Simulation summary

| Crystal | Symmetry | Case | Functional | Remark | Result |
|---|---|---|---|---|---|
| Rb2PtC2 | P-3m1 | (11-20) facet, Rb2PtC2 termination above Rb2PtC2 | r2SCAN | - | surface energy per unit area 0.4 J/m2 |
| ordered CuGaSe0.5S1.5 | C2 | V(Se) | HSE06 | further charges may be stable | (2+/0) transition level above the valence band 0.19 eV; (2+/0) transition level below the conduction band 1.75 eV; (0/2-) transition level above the valence band 1.64 eV; (0/2-) transition level below the conduction band 0.30 eV |
| Ba2OTe | P4/nmm | Te(i) | r2SCAN+rVV10 with HSE06 band edges | - | (-/2-) double acceptor level above the valence band 2.32 eV; (-/2-) double acceptor level below the conduction band 0.29 eV |
| Ag2CdSiTe4 | I-42m | Te(Cd) | r2SCAN+rVV10 with HSE06 band edges | - | 0–0 transition energy for hole capture starting from charge state -1 0.79 eV; lattice relaxation energy for hole capture by the -1 charge state 0.38 eV; average vibrational quantum for hole capture by a center of charge -1 8 meV; classical nonradiative hole-trapping barrier (defect charge -1 before capture) 0.11 eV; PL band maximum ħω_max for radiative capture of a VBM hole in charge state -1 0.41 eV; emission FWHM at room temperature for hole capture in charge state -1 0.33 eV |
| β-carborundum | - | (Al(Si) + V(C)) complex | r2SCAN | - | E_b (energy cost of separating the pair) for (Al(Si)-V(C))^{+} from Al(Si)^{-} + V(C)^{2+} 1.54 eV; E_b (energy cost of separating the pair) for (Al(Si)-V(C))^{0} from Al(Si)^{-} + V(C)^{+} 1.19 eV |
| NaCaSiO3(OH) | P21 | H vacancy | r2SCAN with HSE06 band edges | - | E_ZPL (electron capture, initial charge 0) 4.75 eV; Franck-Condon shift d_FC for capture of an electron by a center of charge 0 1.45 eV; mean phonon energy ħω for electron capture at q = 0 71 meV; lower-bound Huang-Rhys factor for capture of an electron by the defect with charge 0 20.5; classical barrier for electron capture by multiphonon emission at a center of charge 0 1.88 eV; vertical emission energy for radiative electron capture by the 0 state 3.30 eV |
| Ba2FeO4 | P21/c | (011) facet, O termination above BaO2 | r2SCAN+U | - | occupied surface-state energy relative to the VBM 0.40 eV; tensile surface stress τ averaged over in-plane directions 0.0 N/m |
| CaTe2O5 | P21/c | V(Te), 4e site (0.26, 0.68, 0.22) | r2SCAN with HSE06 band edges | - | E_ZPL (electron capture, initial charge 0) 2.52 eV; Franck-Condon shift d_FC for capture of an electron by a center of charge 0 1.70 eV; mean phonon energy ħω for electron capture at q = 0 95 meV; classical barrier for electron capture by multiphonon emission at a center of charge 0 0.10 eV |